Simulation summary

According to r²SCAN, LiCo2Ge [Fm-3m, cubic] has a largest atomic moment of 0.60 μB, a magnetisation of 0.00 T, a size of the spin polarisation at Fermi level of 0.00 % and a lead of parallel spins over the best other order of -6 meV per magnetic atom.
According to r²SCAN, Ba3IrO5 [Immm] (remark: the magnetic order is undecided) has a largest atomic moment of 0.25 μB, a magnetisation of 0.04 T, a size of the spin polarisation at Fermi level of 16 % and a lead of parallel spins over the best other order of 0.0 meV per magnetic atom.
At the r²SCAN level, TaFeB3 [Cmcm, orthorhombic] shows a largest atomic moment of 1.70 μB, a magnetisation of 0.00 T, a size of the spin polarisation at Fermi level of 0.00 % and a lead of parallel spins over the best other order of -61 meV per magnetic atom.
At the r²SCAN level, FeTe8S7O32 [P1, triclinic] (remark: the magnetic order is undecided) shows a largest atomic moment of 2.98 μB, a magnetisation of 0.06 T and a lead of parallel spins over the best other order of 0.0 meV per magnetic atom.